Computed values

rev-vdW-DF2 gives monoclinic Sn8SSe5Te2 [No. 6] (on the lattice of Ge8SSe5Te2) a theoretical E_g of 0.00 eV.

HSE06@PBE predicts that Mg2Zn2S3Se [Amm2] (+2% biaxial strain in the (100) plane, other dimensions held) has a theoretical E_g of 2.85 eV.

HSE06@PBE gives rhombohedral CdMgO2 [No. 166] a theoretical E_g of 2.92 eV.

HSE06@PBE gives an ultrathin sheet of Bi2Se2Te a theoretical E_g of 1.59 eV.